Calculated properties

compound  symmetry  system  theory  remark  result
gaseous Mo(NtBu)(NMe2)⁻  -  triplet, anion of: (tert-butylimido)(dimethylamido)molybdenum  r2SCAN-D4//ωB97X-D3(BJ)  the singlet is spin-contaminated, so the true gap is probably about twice this  singlet–triplet electronic energy gap (ES − ET) 0.07 eV
amorphous In-Ga-Zn oxide (In:Ga:Zn = 1:1:4)  -  O atom (of a hydroxyl; neighbours Zn at 2.01 Å (which has 4 O), Zn at 2.02 Å (4 O), Zn at 2.17 Å (4 O); H at 0.974 Å; 0.97 Å from the defect) at an O vacancy holding two H (charge +2; as one H on metal and a hydroxyl; the missing O was bonded to 1 Ga and 2 Zn; nearest metals Ga at 1.8 Å, Zn at 1.9 Å, Zn at 2.9 Å, Ga at 3.3 Å and Zn at 3.4 Å)  r2SCAN meta-GGA  such values missed their lab check; a learned potential made the glass  ¹⁷O NMR quadrupolar coupling parameter C_Q -5.51 MHz; electric-field-gradient (EFG) asymmetry η 0.24
the gas-phase dissociation MnBr(CO)⁺ → Mn(CO)⁺ + Br  -  -  ωB97M-V//ωB97X-D3(BJ)  not checked against measurements  reaction energy for dissociation at 0 K 3.29 eV
gaseous CH2=NH  -  name: methanimine  binary-encounter-Bethe (BEB) theory on Hartree-Fock orbitals with an ωB97M-V threshold  not checked against measurements  electron collisional ionisation rate coefficient in a Maxwellian plasma with kT_e = 2 eV 8.9e-17 m³/s; electron collisional ionisation rate coefficient in a Maxwellian plasma with kT_e = 3 eV 7.9e-16 m³/s; electron collisional ionisation rate coefficient in a Maxwellian plasma with kT_e = 5 eV 5.5e-15 m³/s; electron collisional ionisation rate coefficient in a Maxwellian plasma with kT_e = 10 eV 3e-14 m³/s
reduced-density amorphous SiO2  -  one Kr atom, lowest-energy site in one cell, centered 3.35 Å from the nearest atom of the pristine glass, shortest contact Kr–O 3.38 Å  PBE0-D3(BJ) on r2SCAN+rVV10 geometries  not checked against measurements; the glass is a bond-switching model  incorporation energy E_inc (free-gas reference, negative means bound) -0.29 eV
amorphous InGaZnO4 of low density (5.53 g/cm³)  -  O atom (bonded to 1 In and 2 Zn; 1.56 Å from the defect) at interstitial H (charge -1; as a hydroxyl; nearest metals Ga at 2.4 Å, Ga at 2.5 Å, Zn at 2.5 Å, Zn at 2.7 Å and In at 2.9 Å)  LAK on r2SCAN geometries  such values missed their lab check; a learned potential made the glass; metals trap two of the electrons, and in HSE06 such forms are almost never as stable as charge +1; includes a lasting rearrangement of the glass  ¹⁷O NMR quadrupolar coupling parameter C_Q 3.02 MHz
monoclinic HfO2  P21/c  aluminum incorporated on the hafnium sublattice (Al_Hf), charge +1, spin 1, about C1 symmetry, nucleus: O with 3 Hf at 2.05 to 2.15 Å, 4.65 Å from the atom with the most spin  r2SCAN on HSE06 geometries  a lower, rearranged state exists  Voronoi spin population of the atom 0.105 electrons
Cu  Fm-3m  (110)[001] shear loading, all other σij = 0  r2SCAN meta-GGA  past the first instability in r2SCAN  minimum acoustic wave modulus ρv_min² (21% shear strain) -9.5 GPa; minimum acoustic wave modulus ρv_min² (24.5% shear strain) -16.4 GPa
gaseous LaCl2(NCMe)  -  name: (acetonitrile)dichlorolanthanum  ωB97M-V//ωB97X-D3(BJ)  not checked against measurements  adiabatic electron affinity (AEA) 1.88 eV
AlCl3F on the mixed aluminum/rhodium-terminated RhAl (110) surface  -  -  rev-vdW-DF2  this method missed its lab check; some starts fell apart, so it may be short-lived  formation energy taking Al(s), HCl(g), HF(g) and H2(g) as the reference states -6.26 eV
diamond-cubic Ge  Fd-3m  P on Ge's site next to interstitial H, at the measured lattice, charge 0  r2SCAN meta-GGA  such values missed their lab check; one k-point can split like atoms by about 0.3 eV  initial-state chemical shift of the germanium 2p binding energy for one atom 0.8 Å from the centre of the defect, referenced to the perfect lattice -0.48 eV; Ge 2p ΔBE (initial state, defective minus perfect crystal, 3-atom average at 2.6 Å from the defect center) -0.14 eV; Ge 2p ΔBE (initial state, defective minus perfect crystal, 3-atom average at 3.9 Å from the defect center) 0.27 eV; Ge 2p ΔBE (initial state, defective minus perfect crystal, 3-atom average at 4.1 Å from the defect center) -0.11 eV; initial-state chemical shift of the germanium 2p binding energy for one atom 4.6 Å from the centre of the defect, referenced to the perfect lattice 0.07 eV; Ge 2p ΔBE (initial state, defective minus perfect crystal, 3-atom average at 4.7 Å from the defect center) -0.03 eV
bilayer of α-In2Se3 (fourfold side down) in AbBcA CaAbC stacking  -  stacking written from the bottom layer up, anion sites capitalized  r2SCAN+rVV10  not checked against measurements; rough, as the gap is nearly or fully closed; a layer's own planes slip at some shifts, so it may keep its form only by symmetry  energy relative to AbBcA BcCaB stacking 2.34 meV per unit cell; dipole potential step (upper vacuum relative to lower vacuum) -2496.6 mV; net electron gain of the top layer from the bottom layer -4.84 ×10¹² cm⁻²